DFT results

According to HISS, O vacancy in the vicinity of the a-InGaZnO₄/a-SiO₂ interface (model no. 2) (a-InGaZnO₄ side, 0.5 Å from interface 2, local coordination 2 In + 1 Si) (remark: one site in one model; a metastable level in HSE06; the same calculation in HSE06 missed its lab check) has an E(+1/0) − EV, with EV of amorphous InGaZnO₄ of 2.29 eV.
According to PBEsol + Boltzmann transport with a constant mean free path, GaAu (#62) (r2SCAN-optimized geometry with lattice parameters b < a < c) (remark: the same calculation in r2SCAN missed its lab check; so anisotropic that a polycrystal's value can lie far from the mean) has an ordinary Hall coefficient for B ∥ a and ωcτ ≪ 1 at 295 K (RH < 0 for electrons) of 0.665 ×10⁻¹⁰ m³/C, an ordinary Hall coefficient R0 at 295 K in a weak field parallel to b (negative for electron-like carriers) of -0.585 ×10⁻¹⁰ m³/C, a low-field ordinary Hall coefficient RH at 295 K for B ∥ c of -0.321 ×10⁻¹⁰ m³/C and an orientation-averaged normal Hall coefficient at 295 K (low field, negative for n-type conduction) of -0.081 ×10⁻¹⁰ m³/C.